compound	symmetry	system	method	remark	result
ZrTiAg	-	(101) film, about 10 Å thick, with Zn for the outermost Ag	DFT-PBEsol	-	total magnetic moment per atom 0.11 μ_B/atom
Ta$_6$TiC$_7$	R$\bar{3}$m	-	DFT-HSE06	-	density of states within about 0.4 eV of the Fermi energy 0.256 states/eV per atom
PtNi2Cu3	P-6m2	(11-20) surface, 3.9 Å film	EAM (force field)	-	surface energy σ 2.12 J m-2
SbGaTe3	P21/m	sheet, 2 layers	r2SCAN+D3(BJ)	-	valence band maximum below the vacuum level 4.84 eV
Y$_5$InTe$_4$ (100) surface	I4/m	9.6 Å thick film	DFT-r2SCAN	-	density of states within about 0.2 eV of the Fermi energy 0.492 states/eV per atom
Ba$_2$UCoO$_6$	Fm$\bar{3}$m	S-for-O substitution, site fraction 1/24	DFT-PBEsol	-	energy of substitution 2.80 eV
SrMgZn	P$\bar{6}$m2	-	DFT-r2SCAN	-	cell volume per atom 29.2 A^3/atom
SrMgNiGa	R3m	-	DFT-PBEsol	-	density of states within about 0.4 eV of the Fermi energy 0.646 states/eV per atom
ScHfIrCu (110) surface	F$\bar{4}$3m	6.8 Å thick film	DFT-PBEsol	-	surface energy σ 1.65 J m-2
CaO$_4$Cl$_2$	Ccce	2D slab, 2-layer stack	rVV10	-	E$_{vac}$ − E$_{CBM}$ 2.50 eV
Sc$_3$CAs (100) surface	Cmcm	3.5 Å thick film	SOGGA	-	calculated energy gap 0.00 eV
Fe$_2$Nb$_2$O$_7$	C2/m	-	DFT-HSE06	-	calculated energy gap 1.14 eV
AgNi$_2$VS$_4$	P$\bar{4}$2m	Cd-for-vanadium substitution, site fraction 1/4	DFT-PBEsol	-	density of states within about 0.4 eV of the Fermi energy 0.798 states/eV per atom; net spin magnetization integrated over the cell 0.000 μ_B; highest spin moment of any atom 0.000 μ_B
Ni6HfGe4	P-6m2	-	DFT-PBEsol	-	density of states within about 0.4 eV of the Fermi energy 0.504 states/eV per atom
K$_2$SrCr$_2$O$_8$	R$\bar{3}$m	neutral Cr vacancy, supercell of 26 atoms	DSH	doubtful: the cell's symmetry or starting geometry may have kept it from a lower structure	calculated maximum gap around the Fermi energy 4.452 eV; calculated HOMO-LUMO energy gap ΔE$_{HL}$ 4.452 eV; net spin magnetization integrated over the cell 6 μ_B; highest spin moment of any atom 1.659 μ_B
Ba$_2$Sr$_2$Ca$_3$	R$\bar{3}$m	neutral Sr on the Ca site (next to 2 Ba and 6 Sr), 28-atom cell, μ$_i$ = μ$_i$(pure element)	DFT-r2SCAN	-	energy of formation -0.05 eV
SrInSnH	P3m1	-	SCAN+rVV10	-	cell volume per atom 24.1 A^3/atom
Ti$_3$WGe$_4$Si$_4$	P2	Hf-for-Ti substitution (next to 6 Ge, 4 Si, 2 Ti and 2 W), site fraction 1/6	DFT-PBEsol	-	density of states within about 0.4 eV of the Fermi energy 0.370 states/eV per atom
stannite Cu$_2$ZnGeSe$_4$	I$\bar{4}$2m	In-for-Cu substitution, site fraction 1/10	DFT-HSE06	doubtful: it includes the strain energy of another functional's geometry	energy of substitution 1.57 eV
ordered TiSi$_{0.5}$Ge$_{1.5}$	Pm	-	DFT (LDA)	doubtful: it includes the strain energy of another functional's geometry	mixing enthalpy with respect to Cmcm TiSi$_2$ and Cmcm TiGe$_2$ 6.217 meV per atom
Sr$_5$Si$_4$	-	(010) surface slab, thickness ~7 Å, Ca replacing the outermost Sr atoms	DFT-PBEsol	-	average nearest-neighbor distance 2.830 angstrom; distance between the outermost atomic planes 4.643 angstrom; nearest-neighbor distance between a substituted site and the rest of the film 3.100 angstrom
Y$_3$ZnGa$_3$Ge$_2$ (10$\bar{1}$0) surface	P$\bar{6}$2m	18.3 Å thick film	DFT-r2SCAN	-	average nearest-neighbor distance 2.719 angstrom; separation of the film's two opposite outermost atomic planes 16.96 angstrom; shortest interatomic distance 2.580 angstrom
Rb2LaBiSe4	P2/m	neutral Rb vacancy (site 2 of 2), 32-atom cell, from the pure elements	r2SCAN+D3(BJ)	-	energy of formation 3.89 eV
ordered ScTa$_{0.5}$Nb$_{0.5}$O$_4$	P2	neutral Nb self-interstitial, supercell of 24 atoms	DFT-r2SCAN	-	net spin magnetization integrated over the cell 1 μ_B; highest spin moment of any atom 0.975 μ_B
MnAuO$_3$ (100) surface	P2$_1$/m	17.8 Å thick film	r2SCAN+rVV10	not the ground state	total magnetic moment per atom 0.70 μ_B/atom
AlBiS$_2$ (010) surface	P2/c	10.5 Å thick film	DFT-r2SCAN	-	average nearest-neighbor distance 2.445 angstrom; separation of the film's two opposite outermost atomic planes 9.136 angstrom; shortest interatomic distance 2.265 angstrom
Ti$_4$Ir$_3$	-	(10$\bar{1}$0) surface slab, thickness ~13 Å, Nb replacing the outermost Ti atoms	DFT-r2SCAN	doubtful: the average over energy may be far from the value at the Fermi level itself, and can even change the other way	density of states within about 0.2 eV of the Fermi energy 0.680 states/eV per atom
Au$_2$ZnAl$_2$ (100) surface	Pmmn	10.7 Å thick film	DFT (LDA)	-	work function 4.85 eV
YScPt$_4$Al$_2$	P$\bar{6}$m2	neutral Pt vacancy (next to 3 Al, 4 Pt, 3 Sc and 1 Y), 32-atom cell, μ$_i$ = μ$_i$(pure element)	DFT-r2SCAN	-	energy of formation 2.46 eV
Fe$_2$Co$_3$Pt$_4$ (001) surface	C2/m	22.5 Å thick film	EAM (force field)	-	surface energy σ 2.64 J m-2
cubic Nb$_3$Sn	-	Ag-for-Sn substitution, site fraction 1/8	DFT-r2SCAN	-	length of lattice vector a 5.295 angstrom; average distance from the dopant site to its 12 nearest neighbors 2.957 angstrom; volume change per atom -0.540 %
W$_4$C$_3$	I4/mmm	N-for-C substitution (site 2 of 2), site fraction 1/15	r2SCAN+SOC	-	energy of substitution -0.30 eV